First-principles data

## SrPd3B [Imma]
DFT-HSE06 results
formation energy: -0.58 eV/atom

## Zn3GeO4 [P1]
DFT-PBEsol results
formation energy: -1.30 eV/atom

## VInSrBaO6 [F-43m]
DFT-r2SCAN results
formation energy: -2.66 eV/atom

## IrRu8 [I4/mmm]
DFT-r2SCAN results
formation energy: 0.08 eV/atom

## PbTl2Br4 [C2/m]
PET-MAD-S 1.6 (machine-learned potential) results
formation energy: -1.14 eV/atom

## FePt2Pd [Pmmm]
DFT-HSE06 results
formation energy: -0.39 eV/atom

## Ni5Li [R32], FM state
DFT-r2SCAN results
remark: doubtful: it includes the strain energy of another functional's geometry
formation energy: 0.06 eV/atom

## ScAu2Ga7 [I4/mmm]
SevenNet-0 (machine-learned potential) results
formation energy: -0.33 eV/atom

## CaBa2As2 [Cmc21]
MS1 results
remark: doubtful: it includes the strain energy of another functional's geometry
formation energy: -1.23 eV/atom

## GaAuK2F6 [C2/m]
PET-MAD-S 1.6 (machine-learned potential) results
formation energy: -2.54 eV/atom

## In8La2SrBa5 [I4/mmm]
PET-MAD-S 1.6 (machine-learned potential) results
formation energy: -0.58 eV/atom

## B5N2PAs2 [R3m]
MACE-MPA-0 (machine-learned potential) results
formation energy: 0.00 eV/atom

## Zn3Hg2Mg3S8 [P3m1]
DFT-r2SCAN results
formation energy: -1.01 eV/atom

## ZnAg2GeSe2Te2 [C2]
PET-OMat-S (machine-learned potential) results
formation energy: -0.24 eV/atom

## CaMg2BN3 [P63/mmc]
PET-OMAD-S (machine-learned potential) results
formation energy: -0.89 eV/atom

## Ta2TiS2Se4 [P3m1]
MS2 results
remark: doubtful: it includes the strain energy of another functional's geometry
formation energy: -0.96 eV/atom